Simulation summary

formula & theory & Hirshfeld charge on the Nb in the first product [e] & C-H distance (new bond in the second product) [Å] & C-H Mayer bond order (new bond in the second product) & Hirshfeld charge on the C in the second product [e] \\
\hline
Nb(CH3O)4(HCHO) + CH4 abstraction channel of the gas-phase Nb(CH3O)5 + CH3 reaction & ωB97X-D3(BJ) & 1.00 & 1.10 & 1.00 & -0.17 \\